Calculated properties

PBE0-D3(BJ) run on gas-phase reaction HfCl3(NEt2) → HfCl2(NEt2) + Cl finished: Hf-Cl bond length to the leaving ligand in the reactant = 2.338 Å, total Wiberg-Mayer bond index to the leaving ligand = 0.97, relaxed stretching force constant of the bond being broken = 230 N/m, sum of Bader atomic charges over the leaving ligand in the reactant = -0.66 e, vertical bond dissociation energy, electronic energy only = 540 kJ/mol
ωB97M-V/C-PCM//B3LYP-D4 run on aq. reaction producing GeF3(OH) + SiH4 from H2O + GeF3(SiH3), undissociated molecules at 1 mol/L in pure water, no explicit solvent (remark: checked against only a few measurements) finished: free-energy change ΔG from reactants to products at 25 °C = 4.0 kJ/mol
HSE06 ΔSCF on r²SCAN+rVV10 geometries run on α-cristobalite SiO2(101) slab with single (Q3) silanols at a coverage of 4.9 nm⁻², O atom (in a molecule with no bond to the surface; bonded to C and Si; accepting an H bond from O; one of 4 alike) of intact adsorbed Si(OEt)4, coverage 0.61 per nm² (remark: its lab check passed, but had no case like this) finished: EB(O 1s) (adsorbate-free surface E_vac = 0, calibrated to one experimental line) = 538.28 eV, XPS chemical shift of O 1s from the substrate component = 0.33 eV
LAK on r²SCAN geometries run on amorphous InGaZnO4 of low density (4.75 g/cm³), Zn atom (neighbours O at 1.89, 1.94, 1.96 and 2.07 Å; nearest metal In at 3.05 Å; 4.71 Å from the defect) at an O vacancy (charge +1; the missing O was bonded to 2 In and 1 Ga; nearest metals Ga at 1.8 Å, In at 2.1 Å, Zn at 3.3 Å, In at 3.5 Å and In at 3.7 Å) (remark: not checked against measurements; a learned potential made the glass; the isotropic part lacks core polarization; this form is never the stable one in HSE06) finished: ⁶⁷Zn isotropic hyperfine parameter A_iso = 11.4 MHz, smallest-magnitude principal component of the zinc-67 hyperfine interaction = 10.6 MHz, intermediate-magnitude principal value of the ⁶⁷Zn hyperfine tensor = 10.8 MHz, principal ⁶⁷Zn hyperfine coupling constant of largest magnitude = 12.9 MHz
PBE0-D3(BJ)//ωB97X-D3(BJ) run on the gas-phase ion-pair formation e⁻ + Si(OMe)3(StBu) → Si(OMe)3⁺ + StBu⁻ + e⁻ (remark: not checked against measurements) finished: reaction threshold energy from thermochemistry at 0 K = 8.19 eV
r²SCAN + a Boltzmann size-effect model run on strontium silver silicide (SrAg2Si2) in I4/mmm, (111) top surface, current along [1-10], single crystal with fully diffuse surfaces (remark: not checked against measurements; its bulk resistivity comes from a calculation that missed its lab check) finished: resistivity of a 5 nm wide square wire at 295 K = 45.0 uOhm cm, resistivity of a 10 nm wide square wire at 295 K = 28.4 uOhm cm, resistivity of a 20 nm wide square wire at 295 K = 19.9 uOhm cm
CCSD(T)//ωB97X-D3(BJ) run on the gas-phase dissociation SnHI3 → SnI3 + H (remark: not checked against measurements) finished: D_0 = 2.70 eV
ωB97M-V//r²SCAN+rVV10 run on GaF3(01-12) with a single extra GaF3 formula unit, reaction Ga(hfac)2* + F* → GaF(hfac)2(g) at the added Ga atom (originally bonded to 6 F), 2.01 nm² cell (remark: not checked against measurements) finished: desorption energy of the etching product = 3.06 eV
transition-state theory with Eckart tunneling on CCSD(T)//ωB97X-D3(BJ) run on the gas-phase abstraction TaF5 + H → TaF4 + HF (remark: not checked against measurements; strong spin-orbit coupling is left out; its basis overbinds saddles with such heavy atoms, so the barrier is probably too low) finished: log10 k_HPL at 100 °C (k in cm³/molecule/s) = -21.8, log10 k_HPL at 200 °C (k in cm³/molecule/s) = -19.4, log10 k_HPL at 300 °C (k in cm³/molecule/s) = -17.8, log10 k_HPL at 400 °C (k in cm³/molecule/s) = -16.7
LAK + Landauer transport run on Σ37 (610)[001] symmetric tilt grain boundary in bcc W (remark: the same calculation in r2SCAN missed its lab check) finished: area-normalized resistance = 0.834 fΩ m², 1 − T̄ (T̄ = mean electron transmission probability) = 39.4 %, Landauer conductance per unit area = 0.4720 ×10¹⁵ S/m²
r²SCAN+rVV10 run on CO2 on fluorinated β-Ga2O3(010) (2.9 terminal F and 8.7 bridging F per nm²), coverage 0.73 per nm², intact (remark: the surface is metastable, as it has a lower form) finished: net Bader charge of the adsorbate = 0.05 e, adsorbate-induced shift of the vacuum level = -0.35 eV
RPBE//rev-vdW-DF2 run on reaction RuI* → Ru* + I* on Ru/Si-terminated CsCl-type RuSi(110) finished: barrier height from the adsorbed reactant to the transition state = 0.48 eV
DFT (r2SCAN) run on amorphous InGaZnO_x (In/Ga/Zn molar ratio 2/3/1), O atom (bonded to 3 Ga; 2.68 Å from the defect) at interstitial H (charge +1; as a hydroxyl; nearest metals Ga at 2.6 Å, Zn at 2.6 Å, Ga at 2.6 Å, Ga at 2.9 Å and Ga at 3.3 Å) (remark: not checked against measurements; a learned potential made the glass; without the cell's charged background, about 0.2 eV higher per unit of positive charge; with the core hole its sign may differ) finished: O 1s binding energy shift without final-state effects, relative to the O average in the defect-free film = 0.83 eV, defect-induced initial-state shift in the O 1s binding energy of the same atom = 0.62 eV
r²SCAN-D4//PBE0-D3(BJ) run on the gas-phase reaction ZrF4(PMe3) → ZrF4 + PMe3 (remark: not checked against measurements) finished: DH_298 (bond dissociation enthalpy) = 80.5 kJ/mol
LAK on r²SCAN geometries run on amorphous InGaZnO_x (In/Ga/Zn molar ratio 1/2/1), H atom (neighbours Ga at 1.60 Å (which has 3 O), Ga at 2.20 Å (3 O), In at 2.23 Å (4 O); nearest O at 2.65 and 2.69 Å) at an O vacancy holding one H (charge 0; as H on metal; the missing O was bonded to 1 In, 2 Ga and 1 Zn; nearest metals Ga at 1.7 Å, In at 1.8 Å, Ga at 2.1 Å, Zn at 2.6 Å and Zn at 3.6 Å) (remark: a learned potential made the glass; this form is never the stable one in HSE06) finished: s-orbital spin population in the atom's PAW sphere = 0.027 electrons
DFT (PBEsol) run on single Co adatom at a densely packed step edge of Cu(100) (remark: the same calculation in r2SCAN+rVV10 missed its lab check on metal adatoms) finished: adsorption energy at the base of the step, with respect to an isolated atom (negative means binding) = -4.226 eV
PBEsol on HSE06 geometries run on Si3N4/Al0.25Ga0.75N stack with interfaces on the polar Al0.25Ga0.75N faces, model's 2 N atoms bonded to two Si and one Al in the amorphous Si3N4 in a stack (remark: atoms' shifts narrowly missed their lab check; one small model of the interface; includes this model's interface dipole) finished: mean initial-state ΔBE(N 1s) relative to the Al0.25Ga0.75N interior average = -0.82 eV, lowest initial-state N 1s BE shift with respect to the average line position in the Al0.25Ga0.75N interior = -0.86 eV, highest initial-state contribution to the N 1s XPS shift from the mean line inside the Al0.25Ga0.75N = -0.78 eV
CCSD(T)//ωB97X-D3(BJ) run on dissociative electron attachment to gas-phase RuF2(NH2) yielding F⁻ and RuF(NH2) (remark: not checked against measurements; a ground state's spin is unsure) finished: reaction threshold energy from thermochemistry at 0 K = 0.55 eV
HSE06-D3(BJ)//r²SCAN+rVV10 run on fluorinated α-Al2O3(0001) with 15.3 F/nm², reaction Al* + F* + Hacac(g) → Al(acac)* + HF(g) at a top Al atom (originally bonded to 3 O and 3 F), 1.37 nm² cell (remark: not checked against measurements) finished: ligand uptake energy (negative = exothermic) = 1.41 eV
ωB97X-D3(BJ) run on gaseous Ni(CO)3(N2)⁻, doublet, in loosely held pieces, anion of: tricarbonyl(dinitrogen)nickel finished: ZPE correction = 0.802 eV
ωB97M-V/C-PCM//B3LYP-D4 run on hydrolytic cleavage in water of the silicon–chlorine bond on a halogen-etched silicon surface modeled as a Si(SiH3)3–Cl cluster, 3 further explicit waters, in pure water, associative path (remark: this method missed its lab check) finished: ΔG‡ at 25 °C (maximum rise in G from the reactants or any prior minimum) = 28.9 kJ/mol, common logarithm of the transition-state theory (TST) rate per bond per second in pure water at 25 °C = 7.7
ωB97M-V/SMD//B3LYP-D4 with 12 explicit outer waters run on [ZrF(OH)(H2O)6]²⁺(aq), dodecahedral, singlet finished: summed IAO partial charge of the outer waters = 0.64 e
RPBE on r²SCAN geometries run on hafnium nitride (HfN) in Fm-3m, substitutional manganese impurity at the hafnium site, rich limits set by the pure elements or spontaneous vacancies, ignoring other compounds (remark: not checked against measurements) finished: solution energy of Mn under Hf-rich conditions, relative to bulk Mn = 1.93 eV, solution energy of Mn under N-rich conditions, relative to bulk Mn = 1.17 eV
rev-vdW-DF2 run on the reaction CH2OH* → CH2* + OH* on Ir(211) (remark: this method missed its lab check) finished: barrier height from the adsorbed reactant to the transition state = 0.53 eV
PBE0-D3(BJ)//ωB97X-D3(BJ) run on gaseous GeBr3, name: tribromogermyl radical (remark: not checked against measurements) finished: ionisation energy (vertical) = 9.05 eV, adiabatic ionisation energy = 8.14 eV, vertical first electron affinity = 2.93 eV, adiabatic electron affinity = 3.74 eV, VDE (anion) = 4.23 eV
DFT (r2SCAN) run on wurtzite AlN with B on 8.33% of the cation sites, (0001) film at -3% biaxial strain, one quasi-random Al44B4N48 cell, single domain (remark: not checked against measurements) finished: piezoelectric tensor element e33 = 0.63 C/m², piezoelectric tensor element e31 = -0.71 C/m², piezoelectric tensor element e15 = -0.48 C/m², substrate-clamped piezoelectric coefficient (e31,f) = -0.87 C/m²
rev-vdW-DF2 run on bond-breaking step that turns adsorbed HCO into adsorbed CO plus hydrogen adatom on Al/Co-terminated CoAl(110) (remark: this method missed its lab check; the saddle is mainly another motion than the bond's breaking) finished: barrier height from the adsorbed reactant to the transition state = 0.62 eV
DFT (r2SCAN) run on TiN(111)/m-HfO2(001)/TiN(111) stack, Ti atom (bonded to 3 O at 2.02 to 2.33 Å and 3 N at 2.07 to 2.10 Å; in the electrode's outer plane) in a stack (remark: one small model of the interface) finished: ground-state Bader charge of Ti = 1.80 e
r²SCAN molecular dynamics run on Si3N4, recoiling N atom, β-Si3N4 structure, off the threefold axes, bonded to 3 Si, 182-atom cell at 0 K, kicked about 3° off the line of one of its bonds, away from that neighbour, 54° from pointing at a bonded neighbour, 93° from the c axis, on a line that passes 0.2 Å from the N atom 4.2 Å ahead (remark: not checked against measurements) finished: threshold displacement energy for any permanent damage = 19.7 eV, Ed (Frenkel defect, not necessarily of the primary knock-on atom) = 19.7 eV
RPBE//rev-vdW-DF2 run on dissociation of adsorbed Al(N(CH3)2)3Cl into adsorbed Al(N(CH3)2)3 and Cl on Al-terminated Al3Ta(110) finished: barrier height from the adsorbed reactant to the transition state = 0.50 eV
DFT (r2SCAN) run on bulk ZnO (P63mc) in which aluminum occupies 6.25% of the zinc positions (impurity density 2.6×10²¹ cm⁻³), periodic array of neutral dopants, at the undoped r2SCAN lattice, no spin-orbit coupling (remark: the same calculation in HSE06 missed its lab check) finished: rigid-band blue shift of the absorption edge of the undoped host at the same electron density = 1.998 eV, rigid-band electron optical effective mass of the undoped host at equal carrier density = 0.584 mₑ, bare plasma frequency ωp of the pristine host under rigid-band n-type doping to the same carrier density = 2.50 eV
PBEsol (partly with r²SCAN force constants) + T-matrix and Boltzmann transport run on diamond cubic Si, titanium interstitial defect, charge +1, 3 unpaired electrons, no free-carrier scattering (remark: the same calculation in r2SCAN missed its lab check on dopants that give free carriers; leaves out scattering by the defect's spin or reorientation) finished: lattice thermal conductivity at 300 K for a defect concentration of 1 × 10¹⁷ cm⁻³ = 131 W/m-K, lattice thermal conductivity at 300 K for a defect concentration of 1 × 10¹⁸ cm⁻³ = 130 W/m-K, lattice thermal conductivity at 300 K for a defect concentration of 1 × 10¹⁹ cm⁻³ = 121 W/m-K, lattice contribution to the thermal conductivity at 300 K with 1 × 10²⁰ defects per cm³ = 82.8 W/m-K, phonon thermal conductivity at 300 K and a defect density of 1 × 10²¹ cm⁻³ = 35.8 W/m-K